{"compound": "SiO2 on the polar faces of 4H-SiC", "system": "Si atom (bonded to 4 O at 1.57 to 1.76 Å; 2.6 Å from the defect's centre; 5.4 Å into the amorphous SiO2 from the interface at the C face (000-1) of 4H-SiC) at an O vacancy (charge +2; 3.8 Å into the amorphous SiO2 from the interface at the C face (000-1) of 4H-SiC) in a stack", "method": "HSE06", "remark": "one small model of the interface; atoms move off their sites", "IAO partial charge on Si in the ground state [e]": 1.86}
{"compound": "bare Ru(0001)", "system": "full inhibitor layer of isopropanol (bound by iPrOH → C3H7O* + ½ H2), 1.57 nm² cell, 3.8 molecules per nm²", "method": "r2SCAN+rVV10", "diameter of the largest gap after removing the most weakly bound molecule [angstrom]": 3.6, "fractional surface coverage by the molecules' van der Waals spheres": 0.88, "maximum gap diameter, d_max [angstrom]": 2.4, "average adsorbate height above the surface (to the top atom of each molecule) [angstrom]": 4.6}
{"compound": "hydroxylated α-Al2O3(0001) (15.3 bridging OH/nm²)", "system": "ordered monolayer of the aminosilane C12H29NSi (O-H* + R-SiMe2(NMe2) → O-SiMe2R* + HNMe2, R = octyl), 3.41 × 10¹⁴ molecules/cm², 2 per cell", "method": "r2SCAN+rVV10 on rev-vdW-DF2 geometries", "remark": "this kind of calculation missed its lab check; such changes were mostly too negative", "coating-induced vacuum level shift without band bending [eV]": 0.55}
{"compound": "reaction Ti(cyclo[CCHCHCHCH])(Cp)* → Ti(Cp)* + cyclo[CCHCHCHCH]* on Si-terminated C54-TiSi2(111)", "method": "rev-vdW-DF2", "d(Ti–C) at the transition state for the bond being cleaved [angstrom]": 2.88, "absolute value of the transition-state imaginary frequency, frozen slab [cm-1]": 91, "net Bader charge on the adsorbate in the activated complex [e]": -0.22, "zero-point energy correction to the forward activation energy [eV]": -0.06}
{"compound": "the second intermediate in the aqueous cleavage of the Si-O bond of Si(NH2)3-OSiH3 (a cluster model of silicon oxynitride) by water", "system": "3 further explicit waters, in pure water, associative path; at this point: adduct", "method": "ωB97M-V/SMD//B3LYP-D4", "Si(central)–O(leaving) Wiberg index": 0.57, "IAO charge on the central Si atom [e]": 1.77, "IAO partial charge of the leaving oxygen atom [e]": -1.03}
{"compound": "the sublimation Ga2(dmae)2(Me)4(s) → Ga2(dmae)2(Me)4(g)", "system": "molecular crystal, space group Pna21, hypothetical packing copied from the In analogue", "method": "r2SCAN+rVV10//rev-vdW-DF2", "remark": "the same calculation in rev-vdW-DF2 missed its lab check on differences between like compounds", "static energy of sublimation ΔE_sub, phonons and molecular vibrations excluded [kJ/mol]": 120.8, "solid-to-gas enthalpy change at 298 K [kJ/mol]": 116.3}
{"compound": "Zr", "space_group": "P63/mmc", "method": "r2SCAN", "incompressibility [GPa]": 95, "experiment": "Zr (hcp, P63/mmc): bulk modulus = 95.3 GPa (298 K, self-consistent average of single-crystal elastic constants)"}
{"compound": "yttrium and niobium co-doped o-HfO2 (Pbcn), dopant contents 3.12% Y and 3.12% Nb of cation sites", "system": "σ = 0, single SQS configuration, Hf30YNbO64", "method": "r2SCAN+rVV10", "ECN of Y": 5.8, "mean bond length of yttrium atoms [angstrom]": 2.223, "ECN of Hf": 5.8, "mean bond length of hafnium atoms [angstrom]": 2.080, "ECN of Nb": 5.6, "mean bond length of niobium atoms [angstrom]": 1.986}
{"compound": "charge-compensated Gd/Ti co-doped polar orthorhombic ZrO2 (Pca2_1) with Gd on 6.25% and Ti on 3.12% of cation sites and vacancies on 1.56% of O sites", "system": "0 GPa, one Zr29Gd2TiO63 quasirandom supercell, spatially uniform +P to −P switching, cross-plane oxygen motion through Pbcm", "method": "r2SCAN", "remark": "not checked against measurements", "energy barrier to polarisation reversal, ΔE_b [meV per formula unit]": 130.9, "total energy change on polarization reversal with the dopant configuration frozen [meV per formula unit]": 7.2, "P_sp (half the switching charge along c) [μC cm⁻²]": 68.5}
{"compound": "gas-phase reaction SiCl2(SMe2) → SiCl2 + Me2S", "method": "PBE0-D3(BJ)", "interatomic distance from silicon to the sulfur atom of the leaving ligand in the reactant [angstrom]": 2.447, "Wiberg-Mayer bond order to the leaving group (total)": 0.59, "inverse compliance constant of the breaking bond [N/m]": 55, "q_Bader(leaving ligand) in the reactant [e]": 0.12, "ΔE_elec for dissociation into unrelaxed fragments [kJ/mol]": 100}
{"compound": "hydrogenated amorphous silicon carbide (a-SiC:H, 42 at.% H, Si40C44H60 cell)", "system": "one Xe atom, bottleneck of one cell, ring atoms: 10 Si and 10 C, center to nearest atom of unperturbed glass: 1.31 Å, shortest contact: 2.27 Å for Xe–H", "method": "transition-state theory on r2SCAN+rVV10", "remark": "not checked against measurements; the glass is a bond-switching model; uncertain by an order of magnitude or more; a real film may be far more permeable", "log₁₀[P/(mol m⁻¹ s⁻¹ Pa⁻¹)] (that cell, dilute gas, 25 °C)": -77.0, "log₁₀[P/(mol m⁻¹ s⁻¹ Pa⁻¹)] (that cell, dilute gas, 200 °C)": -53.9, "log₁₀[P/(mol m⁻¹ s⁻¹ Pa⁻¹)] (that cell, dilute gas, 400 °C)": -42.2}
{"compound": "amorphous In-Ga-O with In:Ga = 3:1", "system": "O atom (bonded to 4 In; 3.84 Å from the defect) at interstitial H (charge -1; as a hydroxyl; nearest metals In at 2.4 Å, In at 2.5 Å, In at 2.6 Å, Ga at 2.9 Å and In at 2.9 Å)", "method": "LAK on r2SCAN geometries", "remark": "such values missed their lab check; a learned potential made the glass; it may ionize in a larger cell; metals trap two of the electrons, and in HSE06 such forms are almost never as stable as charge +1", "¹⁷O quadrupolar coupling constant C_Q [MHz]": 1.62}